At the HSE06 level, an O interstitial defect neighboring a substitutional C impurity at the N site (Oᵢ–C_N) in beta-Si₃N₄ (charge +2, spin 1/2, on the N site with 3 Si at a mean 1.73 Å, about C1 symmetry, nucleus: Si with 3 N at 1.70 to 1.72 Å and 1 C at 1.85 Å, 1.85 Å from the atom with the most spin) (remark: the isotropic part lacks core polarization) shows an isotropic ²⁹Si hyperfine coupling a of 37.9 MHz and an axial ²⁹Si hyperfine coupling b (A∥ = a + 2b) of 2.34 MHz.

At the DD-PBE0 on HSE06 geometries level, a substitutional Fe dopant (Fe_Si) in Si (charge +1, spin 3/2, about Cs symmetry, nucleus: Si with 3 Si at 2.33 to 2.37 Å and 1 Fe at 2.36 Å, 2.36 Å from the atom with the most spin) (remark: not fully relaxed; may be spin-contaminated; not a gapped ground state in this method; sensitive to the k-mesh; the isotropic part lacks core polarization) shows an isotropic ²⁹Si hyperfine coupling a of 5.29 MHz and an axial ²⁹Si hyperfine coupling b (A∥ = a + 2b) of -1.86 MHz.

According to DD-PBE0 on HSE06 geometries, a C-site vacancy neighboring a substitutional N impurity at the C site (V_C–N_C) in zinc blende SiC (3C polytype, charge 0, spin 1/2, about Cs symmetry, nucleus: Si with 2 C at 2.01 to 2.02 Å and 3 Si at 2.37 to 2.64 Å, 2.63 Å from the atom with the most spin) (remark: the isotropic part lacks core polarization) has an isotropic ²⁹Si hyperfine coupling a of 77.6 MHz and an axial ²⁹Si hyperfine coupling b (A∥ = a + 2b) of -7.52 MHz.

According to HSE06, a Si-site vacancy neighboring a Ge-site vacancy (V_Si–V_Ge) in zinc blende Si₀.₅Ge₀.₅ (an ordered alloy, charge +1, spin 1/2, about Cs symmetry, nucleus: Si with 4 Ge at 2.40 to 2.41 Å, 3.92 Å from the atom with the most spin) (remark: the isotropic part lacks core polarization) has an isotropic ²⁹Si hyperfine coupling a of -26.5 MHz and an axial ²⁹Si hyperfine coupling b (A∥ = a + 2b) of -4.32 MHz.